Calculated properties

At the DFT-r2SCAN level, PdAu3Sn (P3m1) shows a lattice constant a of 4.483 Å, a lattice constant c of 5.650 Å, a density of 13.78 g/cm³, a mean distance to the nearest neighbour of 2.736 Å, a shortest distance from Sn to its first shell of neighbours of 2.760 Å and a longest distance from Sn to its first shell of neighbours of 3.267 Å.
According to DFT-PBEsol, ordered Zr$_{0.5}$Ti$_{0.5}$O$_2$ (#115) (at p = 2.5 GPa) has a lattice constant a of 3.472 Å, a lattice constant c of 5.109 Å, a density of 5.477 g/cm³, a mean distance to the nearest neighbour of 1.984 Å, a shortest distance from O to its first shell of neighbours of 1.955 Å and a longest distance from O to its first shell of neighbours of 2.014 Å. Experiment gives Zr0.5Ti0.5O2 (orthorhombic, Pbcn) at ambient pressure a density of 5.15 g/cm³ (theoretical density from unit cell).